Calculations on a tetragonal As1 P1 U1(101) slab [P4/nmm] (P-terminated, with As beneath) with DFT (r2SCAN) yield a site-projected magnetic moment of the outermost U atoms of 2.02 μB.
Calculations on a tetragonal Cl4 Gd1 Li1(112) slab [I4$_{1}$/a] (terminated by half a layer of Cl, with Cl, half a layer of Cl and Cl beneath) with DFT (r2SCAN) yield a site-projected magnetic moment of the outermost Gd atoms of 6.94 μB.
With DFT (r2SCAN), we obtain for a tetragonal As2 Ca1 Co2(103) slab [I4/mmm] (Co-terminated, with As beneath) a site-projected magnetic moment of the outermost Co atoms of 1.49 μB.
Calculations on an orthorhombic B1 Mn1 W1(210) slab [Pnma] (B-terminated, with W beneath) with DFT (r2SCAN) yield a site-projected magnetic moment of the outermost Mn atoms of 3.14 μB.
Calculations on a monoclinic Ag2 F8 Ni1 Rh1(010) slab [P2/m] (terminated by half a layer of NiF$_{2}$, with Ag beneath) with DFT (r2SCAN) yield a site-projected magnetic moment of the outermost Ni atoms of 1.63 μB.
Calculations on an orthorhombic Ag1 F3 Ni1(001) slab [Cmcm] (terminated by half a layer of AgF, with F beneath) with r2SCAN+U yield a site-projected magnetic moment of the outermost Ni atoms of 1.71 μB.
With r2SCAN+rVV10, we obtain for a triclinic Te5 Ti3(01$\bar{1}$) slab [P$\bar{1}$] (terminated by half a layer of Ti, with 5 Te, Ti and 3 Ti beneath) a site-projected magnetic moment of the outermost Ti atoms of 0.95 μB.
Calculations on a tetragonal Al8 Er1 Fe4(110) slab [I4/mmm] (terminated by half a layer of Fe, with 2 Al beneath) with DFT (r2SCAN) (remark: 4f moments left out) yield a site-projected magnetic moment of the outermost Fe atoms of 2.75 μB.